Calculated properties

Within r²SCAN, YPaTc2 [Fm-3m] is found to have a magnetic moment of 0.00 μ_B/atom.
Within r2SCAN+rVV10, LiInSnO4 [P4122] is found to have a heat of formation of -1.95 eV atom⁻¹.
Within HSE, kesterite Ag2ZnGeS4 [I-4] is found to have a calculated minimum direct energy gap of 2.19 eV and a bandgap calculated with spin–orbit coupling (SOC) of 2.18 eV. Experimentally, Ag2ZnGeS4 (tetragonal, I-42m) has a band gap of 2.5 eV.
Within HSE, Ca₃O₁₂Si₃Y₂ [Ia-3d] is found to have a calculated band-gap energy of 5.67 eV.
The (112) surface of ScZrAu4 [P4/mmm] was studied in r²SCAN, where its surface energy equals 1.55 J/m^2.
The (010) facet of IrYZn₂ [Cmcm] was studied in RPBE, where its ΔE_N (RPBE) equals -0.31 eV.
Al₂InN₃ [P6₃mc] was studied in HSE, where its calculated minimum direct energy gap equals 2.47 eV and its bandgap calculated with spin–orbit coupling (SOC) equals 2.46 eV.
Within r2SCANh, Bi₁₆LuO₄₈Sc₁₅ [R3] is found to have a V/N of 13.9 Å³ per atom.
The (310) facet of C₄Nb₄Ta [I4/m] was studied in r²SCAN, where its vacuum work function equals 3.71 eV.
Within r2SCAN+rVV10, Cd₁₆Mg₈MnSe₃₂Zn₇ [I-4] is found to have a heat of formation of -0.93 eV atom⁻¹.
Within r²SCAN, the (01-18) facet of N₄TaZr₃ [R-3m] is found to have a vacuum work function of 2.38 eV.
Within the study of doping limits (r2SCAN, against HSE06's band edges), BiMgO3 [R3] is found to have an n-type doping limit below the conduction band minimum of 1.34 eV and a p-type doping limit above the VBM of 0.65 eV.
Within r²SCAN, Y3Mg2Pd3 [Cmcm] is found to have a heat of formation of -0.70 eV atom⁻¹.
Within r2SCAN+rVV10, BiCsHgTe₃ [Cmcm] is found to have a calculated band-gap energy of 0.77 eV.
Within r²SCAN, HfMnNi₆ [P6₃/mmc] is found to have a ρ of 10.19 g/cm³, an E_compound − E_competing phases of 58 meV/atom, a cohesive energy of the solid of 4.98 eV atom⁻¹ and an electronic DOS g(E_F) of 0.67 per eV per atom.
NaPd₂ [Fd-3m] was studied in r²SCAN, where its magnetic moment equals 0.00 μ_B/atom.